Calculated properties

Cs₂TlNiBr₃Cl₃ (I4/mmm, #139) / r2SCAN / ρ_calc: 4.61 g/cm³ / E_hull (compound itself excluded from the hull): 68 meV per atom / energy of cohesion: 2.99 eV/atom
V2Si (I4/mcm) / r2SCAN / computed band gap: 0.00 eV
Ni3ZrO5 (P21/c) / r2SCAN+U / computed minimum direct band gap: 3.25 eV
NbNiAs (112) (Pnma, #62), without spin polarization / PBEsol / surface formation energy: 1.63 J/m²